Calculated properties

CaY2Au2AgIn3 [Imm2] was studied in PET-MAD-S 1.6 (machine-learned potential), where its energy of formation equals -0.7 eV per atom.
a (101)-oriented ZrPd5Zn4 surface [P4/mmm] (d_slab = 11.8 Å) was studied in r2SCAN (remark: doubtful), where its density of states within about 0.2 eV of the Fermi level equals 0.439 states/eV per atom.
Within HSE06, a (010)-oriented Pb3SnSSe3 surface [Cm] (d_slab = 10.6 Å) is found to have an electron affinity of 3.6 eV.
Within PBEsol, a neutral Sc vacancy (site 1 of 2) in Sc3SiSe2 [C2/c] (36-atom cell, from the pure elements) (remark: doubtful) is found to have a defect formation energy of 3.2 eV.
Within HSE06, Sb substituting for Te (site 5 of 5) in Zn8Se3Te5 [P3m1] (1 in 15) (remark: doubtful: the run may have ended in a false, metastable or unconverged electronic or spin state) is found to have a theoretical widest gap near the Fermi level of 1.148 eV, a net spin moment of the cell of 0.000 μB and a largest spin moment on one atom of 0.000 μB.
a (010)-oriented SrLaCuSe3 surface [P2_1/m] (d_slab = 8.2 Å) was studied in HISS+SOC, where its ionization potential equals 5.5 eV.
a (010)-oriented Nb2WTiO8 surface [Cmmm] (d_slab = 10.3 Å) was studied in PBEsol, where its work function equals 4.1 eV.
Within PBEsol, Al4B2N2AsP3 [P1] is found to have a volume of 14 Å³ per atom.